Computed values

Formula  Case  Method  Remark  Result
bare tetragonal SrTiO3(001), SrO-ended  ordered monolayer of the phosphonic acid C8H19O3P (R-PO(OH)2 → RPO3H* + H*, R = octyl, H* on a surface anion), 3.3 molecules per nm², 1 per cell  r²SCAN+rVV10 on rev-vdW-DF2 geometries  not checked against measurements  per-molecule reaction energy ΔE_r (from the uncoated surface and gaseous reactant, ΔE_r < 0 favorable) -3.67 eV
rutile TiO₂, clean (110) surface  ordered monolayer of the thiol C11H24OS (R-SH → RS* + H*, R = 11-hydroxyundecyl, H* on a surface anion), 2.61 molecules per nm², 1 per cell  rev-vdW-DF2  not checked against measurements; sensitive to the slab's thickness  per-molecule reaction energy ΔE_r (from the uncoated surface and gaseous reactant, ΔE_r < 0 favorable) -1.75 eV; reaction energy per unit area relative to the uncoated surface and gas-phase molecules (negative = favorable) -4.6 eV/nm²